First-principles data

Formula; Space group; System; Functional; Ionization potential [eV]; experimental value
wurtzite zinc telluride; -; (11-20) face; r2SCAN meta-GGA; 5.44; ZnTe (cubic): ionisation energy = 5.76 eV (298 K, photoelectric threshold)
GaCsOF2; Pbcm, orthorhombic; (010) face; r2SCAN meta-GGA; 6.27; -
Pb2TeF2; I4/mmm, tetragonal; (103) face; r2SCAN meta-GGA; 4.53; -
LiCaCuGeS4; Pc; (010) surface; r2SCAN meta-GGA; 5.43; -
Be2GaF7; R-3; (01-12) surface; r2SCAN meta-GGA; 10.20; -
Zn3MgSe4; I-42m, tetragonal; (102) face; r2SCAN meta-GGA; 6.11; -
W4Li2O8I3Br7; P-1, triclinic; (100) face; r2SCAN+rVV10; 6.22; -
Al3InAs4; Pmn21, orthorhombic; (010) face; r2SCAN+rVV10; 5.47; -
SnCs2Te4; C2, monoclinic; (100) face; r2SCAN+rVV10; 4.30; -
γ-lithium metaborate; -; (110) face; r2SCAN meta-GGA; 6.80; -
tungsten trioxide (WO3); P6, hexagonal; (10-10) face; r2SCAN meta-GGA; 8.14; -
SiB6As; P-1; (001) surface; r2SCAN+rVV10; 5.75; -
Ge3AsP; C2/m, monoclinic; (100) face; r2SCAN meta-GGA; 4.59; -
BeMgH4; I41/amd, tetragonal; (100) face; r2SCAN+rVV10; 6.62; -
Mg2SbN3; Imm2, orthorhombic; (100) face; r2SCAN meta-GGA; 4.80; -
Mo2MgN4H2; P-3m1, trigonal; (0001) face; r2SCAN+rVV10; 2.08; -
SnPt4S6; R-3m, rhombohedral; (0001) face; r2SCAN+rVV10; 4.87; -
Os3Al2Ge2Si; P-4n2; (001) surface; r2SCAN meta-GGA; 4.51; -
Ga2ZnCuBa8N8; Pmmm, orthorhombic; (210) face; r2SCAN+rVV10; 2.22; -
ZnNiB2O6; R-3, rhombohedral; (10-14) face, without spin polarization; r2SCAN meta-GGA; 7.66; -
GeSeS; Pmmn, orthorhombic; (001) face; r2SCAN+D4; 5.25; -
Ga3In3Tl2Te14; I-4, tetragonal; (100) face; r2SCAN meta-GGA; 5.54; -
AgLaCaS3; Pnma, orthorhombic; (101) face; r2SCAN meta-GGA; 5.44; -
MoSi2N4; P63/mmc, hexagonal; (0001) face; r2SCAN+rVV10; 5.40; -